Calculated properties

- AlP (F-43m) with a substitutional sulfur concentration of 1.5×10²¹ cm⁻³ (6.25% of the phosphorus sublattice), periodic array of neutral dopants, at the undoped r2SCAN lattice, no spin-orbit coupling: HSE06 on r2SCAN geometries (remark: not checked against measurements) n/N<sub>D</sub> 1, calculated host E<sub>g</sub> without dopants 2.284 eV
- P-substituted InGaZnO<sub>4</sub> (R3m, 11.1% of the Zn sublattice, 1.4×10²¹ cm⁻³), crystal with Ga and Zn in separate layers, periodic array of neutral dopants, at the undoped r2SCAN lattice, site symmetry m, no spin-orbit coupling: LAK on r2SCAN geometries (remark: not checked against measurements; the host is distorted throughout the cell; another form is close in energy, and other methods may prefer it; one dopant per cell can't show mixed charge states) n/N<sub>D</sub> 1